Simulation summary

At the r2SCAN0 level, CaC2N2Se2 (C2/c) (+3.6% uniaxial strain along [010]) shows a calculated band gap of 5.04 eV.